At the r²SCAN level, a neutral V_In center (next to 4 As) in Al3As4In3N2 in P3m1 (36-atom cell) shows a mean outward shift of the defect site's first shell of neighbours of -0.463 Å and a largest shift of a host atom of 0.529 Å.
According to r²SCAN, a neutral Co vacancy (14-fold site) in FeCo3Al2 in P4/mmm (24-atom cell) (remark: doubtful) has a mean outward shift of the defect site's first shell of neighbours of -0.025 Å and a largest shift of a host atom of 0.052 Å.
At the r²SCAN level, a neutral V_Au center in AuMg4Sc5 in P4/mmm (40-atom cell) shows a mean outward shift of the defect site's first shell of neighbours of -0.047 Å and a largest shift of a host atom of 0.054 Å.
According to r²SCAN, a neutral V_Fe center in FeIr2Mg in Fm-3m (32-atom cell) has a mean outward shift of the defect site's first shell of neighbours of 0.006 Å and a largest shift of a host atom of 0.033 Å.
According to r²SCAN, a neutral C vacancy in Zr3TaC2N2 in R-3m (32-atom cell) has a mean outward shift of the defect site's first shell of neighbours of 0.070 Å and a largest shift of a host atom of 0.088 Å.
At the r²SCAN level, a neutral V_Sc center (site 1 of 2) in AlGaN4Sc2 in Pm (32-atom cell) shows a mean outward shift of the defect site's first shell of neighbours of 0.237 Å and a largest shift of a host atom of 0.294 Å.
According to r²SCAN, a neutral V_Cu center in copper trifluoride (CuF3) in P6322 (24-atom cell) has a mean outward shift of the defect site's first shell of neighbours of 0.164 Å and a largest shift of a host atom of 0.182 Å.
According to r²SCAN, a neutral V_Te center (site 3 of 6) in HgMg3Te6Zn2 in P3m1 (36-atom cell) has a mean outward shift of the defect site's first shell of neighbours of -0.478 Å and a largest shift of a host atom of 0.854 Å.
At the r²SCAN level, a neutral V_Ru center in CoMoRuTi3 in P4mm (24-atom cell) shows a mean outward shift of the defect site's first shell of neighbours of -0.007 Å and a largest shift of a host atom of 0.043 Å.
According to GGA-PBEsol, a neutral In-on-Ga antisite (site 3 of 5) in InGa7Sb8 in Pmm2 (32-atom cell) has a mean outward shift of the defect site's first shell of neighbours of 0.122 Å and a largest shift of a host atom of 0.126 Å.
At the r²SCAN level, a neutral In_Zr center in In4Sc5Zr in P4/mmm (40-atom cell) shows a mean outward shift of the defect site's first shell of neighbours of -0.038 Å and a largest shift of a host atom of 0.082 Å.
According to r²SCAN, a neutral Zr vacancy in ZrNbB2 in Amm2 (28-atom cell) has a mean outward shift of the defect site's first shell of neighbours of 0.033 Å and a largest shift of a host atom of 0.075 Å.
At the r²SCAN level, a neutral Si_Sn center (site 4 of 4) in GeSi3Sn2 in P3m1 (36-atom cell) shows a mean outward shift of the defect site's first shell of neighbours of -0.176 Å and a largest shift of a host atom of 0.192 Å.
At the r²SCAN level, a neutral V_Ge center (site 2 of 13) in Ge13Sn in P1 (28-atom cell) shows a mean outward shift of the defect site's first shell of neighbours of -0.209 Å and a largest shift of a host atom of 0.295 Å.
According to r²SCAN, a neutral Pd_Cu center in CoCu2Pd9 in P4/mmm (48-atom cell) (remark: not the ground state) has a mean outward shift of the defect site's first shell of neighbours of 0.031 Å and a largest shift of a host atom of 0.035 Å.
According to r²SCAN, a neutral V_K center (site 1 of 2) in K2NbO6Ta in Cm (30-atom cell) has a mean outward shift of the defect site's first shell of neighbours of 0.022 Å and a largest shift of a host atom of 0.147 Å.
According to r²SCAN, a neutral V_Mn center in Cl6Cs2MnTl in Fm-3m (40-atom cell) has a mean outward shift of the defect site's first shell of neighbours of 0.427 Å and a largest shift of a host atom of 0.427 Å.
According to r²SCAN, a neutral V_C center (site 2 of 2) in C3Se2Y6 in C2/m (33-atom cell) has a mean outward shift of the defect site's first shell of neighbours of 0.136 Å and a largest shift of a host atom of 0.206 Å.
According to r²SCAN, a neutral Cl_At center in At2Cl2Cs2Pb in I4/mmm (35-atom cell) has a mean outward shift of the defect site's first shell of neighbours of -0.080 Å and a largest shift of a host atom of 0.197 Å.
At the HSE level, a neutral V_O center in GeIKO6 in P312 (27-atom cell) shows a mean outward shift of the defect site's first shell of neighbours of 0.104 Å and a largest shift of a host atom of 0.432 Å.
According to r²SCAN, a neutral V_As center (site 4 of 4) in As4Ga4InN in Cm (30-atom cell) has a mean outward shift of the defect site's first shell of neighbours of -0.247 Å and a largest shift of a host atom of 0.545 Å.
According to r²SCAN, a neutral V_Ga center (next to 2 As and 2 P) in Al2As3Ga2P in Pmm2 (32-atom cell) has a mean outward shift of the defect site's first shell of neighbours of -0.043 Å and a largest shift of a host atom of 0.096 Å.
According to r²SCAN, a neutral V_Al center (next to 2 As and 2 Sb) in Al3As2Ga3Sb4 in Pmm2 (24-atom cell) has a mean outward shift of the defect site's first shell of neighbours of -0.272 Å and a largest shift of a host atom of 0.468 Å.
According to r²SCAN, a neutral Ta_Ti center in O6Ta2Ti in P42/mnm (36-atom cell) has a mean outward shift of the defect site's first shell of neighbours of -0.079 Å and a largest shift of a host atom of 0.267 Å.